Calculated properties

Ba3Pt2Sb4 (space group C2/m) by r2SCAN+rVV10 -> electronic density of states N(E_F) with SO coupling 0.26 per eV per atom
SeF (space group P1) by HSE06 -> calculated band-gap energy 2.80 eV
NaV5Br12 (space group P1) by r2SCAN+U+rVV10 shifted to the HSE06 gap -> RI (λ = 589 nm, close to the ac-plane normal) 1.86, n (λ = 589 nm, E nearly ⊥ ab) 1.94, refractive index at 589 nm for light polarized at 3° to a 1.95
NaSnClF2 (space group P21/m) by r2SCAN -> effective hole mass 12° away from the [10−1] direction 0.86 mₑ, effective hole mass parallel to b 3.2 mₑ, effective hole mass 2° away from the [101] direction 4.8 mₑ
SiH2S (space group Pmmn) by r2SCAN+rVV10 shifted to the HSE06 gap -> static index of refraction (electronic only) 1.89, ion-clamped dielectric constant 3.57, RI at 589 nm 1.93, optical birefringence (λ → ∞) 0.306, birefringence at 589 nm 0.334, V_d 31
FeRuRhSi (space group F-43m) by r2SCAN+SOC -> Fe orbital magnetic moment (spin quantization axis along a) 0.052 μ_B, Ru orbital magnetic moment (spin quantization axis along a) 0.006 μ_B, Rh orbital magnetic moment (spin quantization axis along a) 0.022 μ_B
Zr6NbAl5 (space group P2/m) by r2SCAN -> Zr–Al nearest-neighbor distance 2.92 Å, Zr–Nb nearest-neighbor distance 2.95 Å
cubic magnesium phosphide by r2SCAN -> C11 97.7 GPa, C12 43.7 GPa, C44 42.9 GPa
C7H7NO5 (space group P21/c) by r2SCAN+rVV10 shifted to the HSE06 gap -> absorption threshold for vertical transitions at α = 1 μm⁻¹ 4.89 eV, calculated absorption onset relative to the band gap 0.11 eV, absorption threshold for vertical transitions at α = 10 μm⁻¹ 4.99 eV, linear absorption coefficient (direct transitions, 589 nm) 0.00 per μm, maximum theoretical PV efficiency for a 0.5-micrometer-thick absorber (direct absorption only) 0.0 %
Ti(SeO3)2 (space group R3) by HSE06 -> calculated band-gap energy 3.79 eV
V5Mn6Si (space group Cmmm) by r2SCAN -> shear modulus 83.9 GPa, elastic modulus 198 GPa, Poisson's ratio ν 0.18, crystallographic density D_x 6.44 g/cm^3, B 103 GPa, A^U 0.35
La2Ag3Ga4Al (space group P-4m2) by r2SCAN -> CIE 1976 lightness 78, CIELAB red-green coordinate a* 3, color parameter b* 1, CIELAB chroma C* 3
Cu3Mo2O8(OH)2 (space group P21/c) by r2SCAN+U -> O–H nearest-neighbor distance 0.98 Å, Mo–O nearest-neighbor distance 1.75 Å, Cu–O nearest-neighbor distance 1.93 Å
Rb2CdSbH (space group P21/m) by r2SCAN+rVV10 -> enthalpy of formation -0.41 eV/atom
CaCu2Ge2 (space group I4/mmm) by r2SCAN -> B_0 88 GPa
C32H22Cd2N6O14 (space group P-1) by r2SCAN+rVV10 -> enthalpy of formation -0.31 eV/atom
SrZn2Ge2 (space group C2/m) by r2SCAN -> free-carrier plasma frequency 1.69 eV, Fermi-surface rms average of v_F 4.96 ×10⁵ m/s, ρλ 94.2 ×10⁻¹⁶ Ω m², ω_p,min 1.64 eV, Drude plasma energy (maximum over directions) 1.76 eV, ρ × λ (best axis) 89.7 ×10⁻¹⁶ Ω m²
Ca4SeS3 (space group P4/mmm) by r2SCAN shifted to the HSE06 gap -> absorption threshold for vertical transitions at α = 1 μm⁻¹ 4.09 eV, calculated absorption onset relative to the band gap 0.86 eV, absorption threshold for vertical transitions at α = 10 μm⁻¹ 4.23 eV, linear absorption coefficient (direct transitions, 589 nm) 0.00 per μm, maximum theoretical PV efficiency for a 0.5-micrometer-thick absorber (direct absorption only) 0.4 %
Pt4Au5 (space group I4/mmm) by r2SCAN -> density of states at the Fermi level 0.65 per eV per atom
buetschliite-type K2Mn(SeO3)2 by HSE06 -> largest unsigned sphere-projected magnetic moment among manganese sites 4.32 μ_B
Mn3Ta2Se8 (space group Pbam) by r2SCAN -> electronic density of states N(E_F) with SO coupling 0.20 per eV per atom
Ga3Al8 (space group C2/m) by r2SCAN -> 400–700 nm absorption cross section per volume of a sphere in water in the small-particle limit 2.2 μm²/μm³, 700–1350 nm absorption cross section per volume of a sphere in water in the small-particle limit 0.84 μm²/μm³
Li2Sr2Al(PO4)3 (space group P21/c) by r2SCAN -> enthalpy of formation -2.92 eV/atom
Ce4Pa3UN8 (space group R-3m) by r2SCAN -> magnitude of m_s(Ce) with SOC 0.60 μ_B, magnitude of m_s(U) with SOC 0.75 μ_B, total spin mag. moment incl. SO coupling 0.67 μB per formula unit